First-principles data

According to PBE0-D3(BJ), the gas-phase reaction Fe(CO)4(SMe2) → Fe(CO)4 + Me2S has a length of the Fe-S bond to the dissociating ligand before dissociation of 2.276 Å, a total Wiberg-Mayer bond order to the leaving ligand of 0.39, a compliance-based force constant of the bond that breaks of 129 N/m, a q_Bader(leaving ligand) in the reactant of 0.21 e and an unrelaxed electronic dissociation energy of 204 kJ/mol.